Computed values

## C22H12S2 in P2_1, under an applied pressure of 6 GPa
SCC-DFTB+LJ (tight binding) results
hole effective mass (harmonic mean over directions): 3.488 m_0

## C4H7I2NS2 in Cc
rVV10 results
remark: doubtful
hole effective mass (harmonic mean over directions): 3.806 m_0

## cubic double perovskite O6Pb2ScTa
TPSS results
hole effective mass (harmonic mean over directions): 0.474 m_0

## I6K2Pt in P4/mnc
PBEsol results
hole effective mass (harmonic mean over directions): 0.601 m_0

## InN3ScY in Imm2, [001] axis strained uniaxially by +1.5%
PBEsol results
hole effective mass (harmonic mean over directions): 0.522 m_0
energy relative to the unstrained structure: 2.338 meV atom⁻¹
longitudinal stress in uniaxial tension (+) or compression (−): 4.029 GPa

## ordered Ba0.25Ca0.75MgSbH in I4mm
r2SCAN results
hole effective mass (harmonic mean over directions): 0.488 m_0
G_Hill: 24.26 GPa
Young's modulus E in the Hill approximation: 60.22 GPa
single-crystal elastic constant C11: 74.06 GPa
single-crystal elastic constant C12: 29.72 GPa

## RbInI4O12 in C2
GLLB-SC results
remark: doubtful
hole effective mass (harmonic mean over directions): 5.327 m_0

## chalcopyrite AgGaS2 in I-42d
LDA results
hole effective mass (harmonic mean over directions): 0.305 m_0

## hexagonal diamond Si, +1.5% shear deformation between [11-20] and [0001]
PBEsol results
remark: doubtful: the gap is so narrow that the bands may be inverted
hole effective mass (harmonic mean over directions): 0.261 m_0
observed: unstrained Si (Fd-3m): hole mass 0.5 m_e (single effective mass)

## cubic CdS in F-43m, [110] axis strained uniaxially by +3%
mBJ results
hole effective mass (harmonic mean over directions): 0.609 m_0
observed: unstrained CdS (P63mc): hole mass 0.8 m_e (density-of-states)

## O in C2/m, under an applied pressure of 1.5 GPa
HSE06+D3(BJ) results
remark: doubtful
hole effective mass (harmonic mean over directions): 1.479 m_0

## C4H10N2O4 in Pccn, under biaxial strain of -2% in the (010) plane
HSE06+D3(BJ) results
remark: doubtful
hole effective mass (harmonic mean over directions): 7.229 m_0

## RbMgCuTe2 in I-4m2
HSE06 results
remark: doubtful
hole effective mass (harmonic mean over directions): 0.565 m_0

## ordered Mg0.6Hg0.4S0.8Te0.2 in Imm2
r2SCAN results
hole effective mass (harmonic mean over directions): 0.516 m_0

## InSe, nanosheet, uniaxial strain ε_xx = -0.8%, x ∥ shortest lattice vector
r2SCAN results
remark: doubtful
hole effective mass (harmonic mean over directions): 3.771 m_0

## AgHF2 in P63/mmc
WC results
remark: doubtful
hole effective mass (harmonic mean over directions): 5.252 m_0

## F8InLi2Ni in Cmmm
r2SCAN results
remark: doubtful
hole effective mass (harmonic mean over directions): 4.328 m_0

## Cd4MgTe7Zn2 in Imm2, [100] axis strained uniaxially by -2%
PBEsol results
hole effective mass (harmonic mean over directions): 0.192 m_0
energy relative to the unstrained structure: 1.956 meV atom⁻¹
longitudinal stress in uniaxial tension (+) or compression (−): -0.918 GPa

## BaCs2Se4Zn2 in C2/m
BEEF-vdW results
remark: doubtful
hole effective mass (harmonic mean over directions): 1.056 m_0

## C4H20B4Cl2P2O6 in P-1
rVV10 results
remark: doubtful
hole effective mass (harmonic mean over directions): 3.765 m_0

## BrCs2F3Pd in Amm2
HSE06 results
remark: doubtful
hole effective mass (harmonic mean over directions): 2.952 m_0

## C4H12F4O2Se2Sn2 in P-1, [100] axis strained uniaxially by +2.4%
HSE06+D3 results
remark: doubtful: the cell may not be fully relaxed
hole effective mass (harmonic mean over directions): 2.276 m_0
energy relative to the unstrained structure: 0.018 meV atom⁻¹
longitudinal stress in uniaxial tension (+) or compression (−): 0.218 GPa

## ordered Sc0.25Al0.75N in R3m, -2.25% biaxial strain in (11-20), no Poisson relaxation
r2SCAN results
remark: doubtful
hole effective mass (harmonic mean over directions): 1.082 m_0

## FK3Se in Pm-3m
SCAN results
hole effective mass (harmonic mean over directions): 0.919 m_0

## AlLaO5Ti in C2/c, lattice fixed to that of LaAlSiO5
PBEsol results
hole effective mass (harmonic mean over directions): 2.821 m_0
50th-percentile optical transition energy: 8.224 eV

## Br2C4F6Te in C2/c
rVV10 results
remark: doubtful
hole effective mass (harmonic mean over directions): 2.278 m_0

## ClGeH3 in Cmc2_1, under biaxial strain of +2% in the (001) plane
HLE17 results
remark: doubtful
hole effective mass (harmonic mean over directions): 2.248 m_0

## Fe2N3NaSr2 in C2/c, [100] axis strained uniaxially by -4.5%
PBEsol results
remark: doubtful: the gap is so narrow that the bands may be inverted
hole effective mass (harmonic mean over directions): 0.888 m_0

## Al3Ga2P8Sc3 in Cmm2, under biaxial strain of +1.6% in the (001) plane
LDA results
hole effective mass (harmonic mean over directions): 1.620 m_0

## Sc3GaAl4N8 in Cm, -2% biaxial strain in the (010) plane
MS-B86bl results
remark: doubtful
hole effective mass (harmonic mean over directions): 3.136 m_0

## wurtz-kesterite Ag2S4SiZn, +3% strain along [010], no Poisson relaxation
PBEsol results
hole effective mass (harmonic mean over directions): 0.806 m_0
energy relative to the unstrained structure: 5.099 meV atom⁻¹
longitudinal stress in uniaxial tension (+) or compression (−): 2.810 GPa

## CaZn2S3 in C2/m
WC results
hole effective mass (harmonic mean over directions): 0.513 m_0